Simulation summary

Ge$_{3}$PdRu$_{5}$ [Amm2, #38], on the lattice of PdPt5Ge3 by hybrid DFT (HSE06) => net moment 0.9 μB/atom
Fe$_{6}$NiPt$_{5}$ [Immm, #71], -1% biaxial strain in the (100) plane by PBEsol+DMFT => largest lasting moment of a d shell in the paramagnet 2.478 μB, largest instantaneous moment of a d shell 2.746 μB
Fe$_{5}$MnNi$_{2}$ [P4$_{2}$/mmc, #131] by SOGGA (remark: doubtful: it includes the strain energy of another functional's geometry) => energy of formation 0.2 eV/atom
BrCa$_{4}$IP$_{2}$ [R$\bar{3}$m, #166] by MGGAC => mean electron mass 0.48 m_e